Formula & Symmetry & System & Functional & Remark & Result \\
\hline
V_O + N near the interface of m-HfO$_{2}$(001) on amorphous SiO$_{2}$ & - & within monoclinic HfO$_{2}$, 0.8 Å away from interface no. 2 & HSE & one site in one model & M$_{tot}$ (spin) for charge state +2 1 μ_B; d(N–O), shortest bond of the N atom, q = +2 1.327 Å; IAO charge of the N atom, charge state +2 -0.27 e; Hirshfeld spin moment of the N atom carrying the most spin, charge state +2 0.59 μ_B \\
α-AlF3(01-12) at its fivefold site & - & ligand transfer F* + HCl → Cl* + HF, which hands Cl to a top Al atom (originally bonded to 5 F), 1.92 nm² cell & r2SCAN+rVV10 & not checked against measurements & initial-state adsorption energy E$_{ads}$ (negative values indicate binding) -1.11 eV \\
reaction Zr(MeCp)2(CH3)* → Zr(MeCp)2* + CH3* on Al-terminated D023-ZrAl3(110) & - & - & harmonic transition-state theory on r2SCAN+rVV10//rev-vdW-DF2 & the same calculation in rev-vdW-DF2 missed its lab check on barriers & log₁₀ of the forward rate constant k$_{f}$ (s⁻¹) at 200 °C 5.4; log₁₀ of the forward rate constant k$_{f}$ (s⁻¹) at 300 °C 6.7; log₁₀ of the forward rate constant k$_{f}$ (s⁻¹) at 400 °C 7.6; log10 of the reverse rate constant in s⁻¹ at 300 °C, per site at unit coverages 4.0 \\
amorphous GeS2 & - & reaction S-S + H2 → S-H + H-S of one molecule with one S-S bond, at one 2.05 Å bond picked for a low transition state and as typical, with the attacked S bonded to 1 S and 1 Ge, and the leaving S to 1 S and 1 Ge at an angle of 100° to the bond & r2SCAN+rVV10 & not checked against measurements; a learned potential made the glass; includes a lasting rearrangement of the glass & E(pre-reaction complex) − E(empty glass) − E(free molecule) 0.16 eV \\
orthorhombic zirconium oxide & Pca2$_{1}$ & polar orthorhombic structure with a > c > b, (110) plane sheared in the [001] direction, all other stresses relaxed to zero & r²SCAN & - & shear component of the Cauchy stress at an imposed shear strain of 1.4% 1.19 GPa; shear component of the Cauchy stress at an imposed shear strain of 3.5% 2.93 GPa; shear component of the Cauchy stress at an imposed shear strain of 5.2% 4.26 GPa; shear component of the Cauchy stress at an imposed shear strain of 6.1% 4.83 GPa; shear component of the Cauchy stress at an imposed shear strain of 7% 5.32 GPa; shear component of the Cauchy stress at an imposed shear strain of 7.9% 5.61 GPa \\
wurtzite gallium(III) nitride & P6$_{3}$mc & Ca substituting for Ga ($\mathrm{Ca_{Ga}}$), charge +1, spin 1, about Cs symmetry, nucleus: N with 4 Ga at 1.93 to 1.96 Å, 2.91 Å from the atom with the most spin, mean of 2 alike & r2SCAN on HSE06 geometries & - & ¹⁴N nuclear quadrupole coupling constant 0.36 MHz; local spin population from Voronoi analysis 0.066 electrons \\
fluorinated monoclinic HfO2(-111), with 18.3 F per nm² & - & one impact of a neutral 50 eV Xe atom, incident along the normal, on a line that passes 1.14 Å from F 1.0 Å above the top and 1.30 Å from Hf 0.5 Å below the top, slab at 0 K & r2SCAN molecular dynamics & one trajectory, not a mean & max. recoil KE of any F slab atom 5.09 eV \\
beta-Ga2O3 & C2/m & Re on Ga's site, charge +3, spin 1/2, on the Ga site with 6 O at a mean 2.00 Å, about Cs symmetry, nucleus: Ga with 4 O at 1.80 to 1.99 Å, 3.44 Å from the atom with the most spin & DD-PBE0 on HSE06 geometries & the isotropic part lacks core polarization & ⁶⁹Ga isotropic hyperfine coupling 6.55 MHz; anisotropic part (A∥ − a$_{iso}$)/2 of the ⁶⁹Ga hyperfine interaction 0.37 MHz \\
β-Si3N4(0001) with 6.0 NH2 and 6.0 NH per nm² & - & reaction N-Zr(C5H5)(NMe2)2* + N2H4 → N-Zr(C5H5)(NMe2)(NHNH2)* + HNMe2 (co-reactant's ligand exchange; following N-H* + ZrCp(NMe2)3 → N-Zr(C5H5)(NMe2)2* + HNMe2; the grafted Zr is bonded to one NH of the surface), 1.50 nm² cell & HSE06-D3(BJ)//r2SCAN+rVV10 & r2SCAN+rVV10 missed its lab check on barriers & E(TS) − E(adsorbed reactants) 0.93 eV; E(TS) − E(separated reactants) 0.43 eV; reverse barrier from the adsorbed products 0.43 eV; effective activation barrier E$_{eff}$ (maximum height of any state above any preceding state, desorption included) 0.93 eV \\
unsupported ZnO(100) film (NaCl structure, Fm-3m, 8 cation layers) & - & 2×2 lateral supercell (A = 36 Å²), top and bottom surfaces each carrying 4 H$_{2}$O & one-shot HSE06 on r2SCAN+rVV10 orbitals and geometries & not checked against measurements; sensitive to the arrangement of H; the k-mesh can miss a band edge & E$_{ea}$ relative to the bulk conduction-band edge (mean of both sides) 4.06 eV \\
amorphous In-Ga-O with In:Ga = 3:1 & - & O atom (of a hydroxyl; neighbours In at 2.19 Å (which has 6 O), In at 2.26 Å (7 O), In at 2.26 Å (5 O); H at 0.977 Å; 0.98 Å from the defect) at interstitial H (charge -1; as a hydroxyl; nearest metals In at 2.4 Å, Ga at 2.6 Å, In at 2.6 Å, In at 2.7 Å and In at 2.8 Å) & r²SCAN & such values missed their lab check; a learned potential made the glass; it may ionize in a larger cell; metals trap two of the electrons, and in HSE06 such forms are almost never as stable as charge +1 & C_Q (e²qQ/h) of ¹⁷O -5.15 MHz; quadrupolar asymmetry 0.69 \\
reaction TiCpCl3* + H* → TiCpCl2* + HCl* on Si-terminated C54-TiSi2(111) precovered with 13.9 H per nm² & - & lateral cell area: 1.36 nm² & optB88-vdW//rev-vdW-DF2 & the same calculation in rev-vdW-DF2 missed its lab check on clean surfaces' barriers; the surface itself rearranges; may include a further rebuilding of the surface & activation energy E$_{a}$ (reference: reactants adsorbed separately) 1.51 eV \\
cubic yttrium(III) oxide & Ia$\bar{3}$ & Al substituting for Y ($\mathrm{Al_{Y}}$), Y sublattice position coordinated by 6 O atoms, mean separation 2.28 Å, total spin magnetization 2 μB (charge state +2), 1 μB (charge state +1) & DD-r2SCAN & - & transition level ε(2+/+) measured from the VBM 1.38 eV; transition level ε(2+/+) measured down from the CBM 5.43 eV \\
an intermediate of the gas-phase silylation RhCl(PF3)2 + SiHCl3 → Rh(SiCl3)(PF3)2 + HCl & - & singlet, whose only reacting bonds are the old Rh-Cl and the new Rh-Si & PBE0-D3(BJ)//ωB97X-D3(BJ) & not checked against measurements & enthalpy at 298 K with respect to the infinitely separated reactants -100.4 kJ/mol \\
fully strained Si$_{0.5}$Ge$_{0.5}$ on Si(001) & - & Ge atom (bonded to 1 Si at 2.40 Å and 2 Ge at 2.44 to 2.59 Å; 2.1 Å from the defect's centre; 2.1 Å into the Si0.5Ge0.5 from the interface) at a Si vacancy (charge 0; 0.7 Å into the Si0.5Ge0.5 from the interface) in a stack & r2SCAN ΔSCF on HSE06 geometries & atoms' shifts narrowly missed their lab check; one small model of the interface & Ge 2p chemical shift relative to the same atom in the absence of the defect -0.22 eV \\
surface reaction CH$_{3}$F_ads → CH$_{3}$_ads + F_ads on CoSi$_{2}$(110), Co/Si termination & - & - & r2SCAN+rVV10//rev-vdW-DF2 & not checked against measurements & reaction energy relative to isolated adsorbed species, without coadsorbate interactions -2.01 eV \\